Simulation summary

Mn3Pt2Te6I2 in P-3m1 was studied in r²SCAN+rVV10, where its ρ equals 6.94 g/cc, its E_compound − E_competing phases equals 58 meV per atom and its crystal binding energy relative to isolated atoms equals 3.62 eV per atom.